Calculated properties

Crystal	Symmetry	System	Functional	Remark	Result
orthorhombic Sn4Ge4AsO15	Imm2	-	r²SCAN	-	max. atomic spin moment ms 0.456 μB
monoclinic HfZrV2S8	C2/m	two-dimensional (2D) nanosheet, layer number N = 1	rVV10	-	N(E) within ~0.2 eV of EF 0.505 states/eV per atom; spin polarization near the Fermi level 95.48 %; max. atomic spin moment ms 1.033 μB
orthorhombic Mn2Co2Ni2Au2N	Fmmm	-	r²SCAN	doubtful: it includes the strain energy of another functional's geometry	ΔE_mix vs. I4/mmm Mn2Ni4Au2N and I4/mmm Mn2Co4Au2N 4.287 meV/atom
tetragonal CaY2AlO	P4/mmm	neutral oxygen vacancy defect, 30-atom simulation cell, with respect to the elemental phases	PBEsol	-	ΔEf 7.04 eV
rhombohedral InGa5Sb6	R3	neutral antimony vacancy defect (site 2 of 4), 24-atom simulation cell, with respect to the elemental phases	r²SCAN	-	ΔEf 3.29 eV
Ca4PoTe3	Pm-3m	-	GAM	-	direction-averaged optical dielectric constant 6.654; polarization-averaged long-wavelength refractive index 2.579; optical anisotropy Δn (ne − no) 0.000
cubic MoN	Pm-3m	-	HISS	-	N(E) within ~0.4 eV of EF 0.235 states/eV per atom
tetragonal ScHfTaO6	P42nm	(100) face, 7.2 Å thick	HSEsol	-	theoretical minimum vertical band gap 5.116 eV
cubic MgYAuCu	F-43m	(110) face, 9.5 Å thick	r²SCAN	-	surface formation energy 1.10 J/m2
orthorhombic Cs2Mn3Se4	Ibam	neutral manganese vacancy defect (site 1 of 2), 36-atom supercell	PBEsol	not the ground state; doubtful: it relaxed to a cell whose proportions differ from the given one's by over 8%	total spin moment ms of the cell 53 μB; max. atomic spin moment ms 4.298 μB
tetragonal YAlSn2	P4/mmm	neutral yttrium-on-aluminum antisite, 32-atom supercell	OFR2	-	N(E) within ~0.4 eV of EF 0.468 states/eV per atom
MnGaGe	I4/mmm	(001) surface, 11.5 Å film	HSE06	-	WF 4.74 eV